r2SCAN+rVV10 gives P-phase MoCu2S4 an elastic stiffness constant C11 of 123 GPa, an elastic stiffness constant C12 of 14.0 GPa, an elastic stiffness constant C13 of 8.7 GPa, an elastic stiffness constant C33 of 28.3 GPa, an elastic stiffness constant C44 of 9.5 GPa and an elastic stiffness constant C66 of 21.2 GPa.

r²SCAN gives ordered CoIn0.5Ga0.5 (P4/mmm) an elastic stiffness constant C11 of 204 GPa, an elastic stiffness constant C12 of 93.7 GPa, an elastic stiffness constant C13 of 106 GPa, an elastic stiffness constant C33 of 183 GPa, an elastic stiffness constant C44 of 93.3 GPa and an elastic stiffness constant C66 of 91.4 GPa.

r²SCAN gives Rh5SrAs2 (Immm) an elastic stiffness constant C44 of 37.2 GPa, an elastic stiffness constant C55 of 105 GPa and an elastic stiffness constant C66 of 73.1 GPa.

r²SCAN predicts that RhZn3 (I4/mmm) has an elastic stiffness constant C11 of 187 GPa, an elastic stiffness constant C12 of 162 GPa, an elastic stiffness constant C13 of 113 GPa, an elastic stiffness constant C33 of 205 GPa, an elastic stiffness constant C44 of 59.9 GPa and an elastic stiffness constant C66 of 124 GPa.

r2SCAN+rVV10 gives Ag2CdSiSe3S (Cm) an elastic stiffness constant C44 of 14.3 GPa, an elastic stiffness constant C55 of 17.3 GPa, an elastic stiffness constant C66 of 8.9 GPa, an elastic stiffness constant C15 of 1.3 GPa, an elastic stiffness constant C25 of 3.5 GPa and an elastic stiffness constant C35 of 3.2 GPa.

r2SCAN+rVV10 predicts that OsK2COBr5 (Pnma) has an elastic stiffness constant C11 of 21.9 GPa, an elastic stiffness constant C12 of 13.2 GPa, an elastic stiffness constant C13 of 10.2 GPa, an elastic stiffness constant C22 of 35.3 GPa, an elastic stiffness constant C23 of 14.8 GPa and an elastic stiffness constant C33 of 28.7 GPa.

r²SCAN gives Ni8Fe3 (C2/m) an elastic stiffness constant C44 of 138 GPa, an elastic stiffness constant C55 of 85.8 GPa, an elastic stiffness constant C66 of 139 GPa, an elastic stiffness constant C15 of -34.0 GPa, an elastic stiffness constant C25 of 0.9 GPa and an elastic stiffness constant C35 of 37.3 GPa.

r²SCAN gives Zn3Ni2Sc2 (C2/m) an elastic stiffness constant C44 of 80.9 GPa, an elastic stiffness constant C55 of 54.5 GPa, an elastic stiffness constant C66 of 32.6 GPa, an elastic stiffness constant C15 of -5.5 GPa, an elastic stiffness constant C25 of 3.9 GPa and an elastic stiffness constant C35 of 16.9 GPa.

r²SCAN gives Ag2SrSiSeS3 (P1) an elastic stiffness constant C45 of 3.5 GPa, an elastic stiffness constant C46 of 0.4 GPa and an elastic stiffness constant C56 of -1.4 GPa.

r2SCAN+rVV10 predicts that Ba6Te2Se3S (C2/m) has an elastic stiffness constant C46 of -5.4 GPa.

r²SCAN gives Mg2CoRuAs2 (Ibam) an elastic stiffness constant C11 of 202 GPa, an elastic stiffness constant C12 of 72.3 GPa, an elastic stiffness constant C13 of 60.2 GPa, an elastic stiffness constant C22 of 184 GPa, an elastic stiffness constant C23 of 64.1 GPa and an elastic stiffness constant C33 of 193 GPa.

r²SCAN predicts that SrPd2GeP (I4mm) has an elastic stiffness constant C11 of 168 GPa, an elastic stiffness constant C12 of 46.1 GPa, an elastic stiffness constant C13 of 77.5 GPa, an elastic stiffness constant C33 of 155 GPa, an elastic stiffness constant C44 of 54.8 GPa and an elastic stiffness constant C66 of 28.4 GPa.

r²SCAN gives Sr2AsN2 (C2/m) an elastic stiffness constant C44 of 23.4 GPa, an elastic stiffness constant C55 of 39.6 GPa, an elastic stiffness constant C66 of 3.9 GPa, an elastic stiffness constant C15 of -25.1 GPa, an elastic stiffness constant C25 of 0.6 GPa and an elastic stiffness constant C35 of -7.3 GPa.

r2SCAN+U gives AlFeY2O6 (P21/c) an elastic stiffness constant C11 of 340 GPa, an elastic stiffness constant C12 of 143 GPa, an elastic stiffness constant C13 of 134 GPa, an elastic stiffness constant C22 of 323 GPa, an elastic stiffness constant C23 of 143 GPa and an elastic stiffness constant C33 of 323 GPa.

r²SCAN predicts that AlCo4Fe2Si (R-3m) has an elastic stiffness constant C11 of 410 GPa, an elastic stiffness constant C12 of 138 GPa, an elastic stiffness constant C13 of 110 GPa, an elastic stiffness constant C33 of 440 GPa, an elastic stiffness constant C44 of 109 GPa and an elastic stiffness constant C14 of -36.6 GPa.

r2SCAN+U gives Fe4TmBaO7 (P21) an elastic stiffness constant C46 of -2.7 GPa.